Simulation summary

## amorphous InGaZnO4, O atom (bonded to 1 In, 1 Ga and 1 Zn; 2.84 Å from the defect) at an O vacancy holding one H (charge -1; as H on metal; the missing O was bonded to 3 In and 1 Zn; nearest metals Zn at 1.5 Å, Zn at 1.7 Å, Zn at 1.8 Å, Zn at 2.4 Å and Zn at 3.2 Å)
HSE06 on r2SCAN geometries results
remark: such values missed their lab check; a learned potential made the glass; metals trap two of the electrons, and in HSE06 such forms are almost never as stable as charge +1; includes a lasting rearrangement of the glass
quadrupole coupling C_Q of ¹⁷O: -3.79 MHz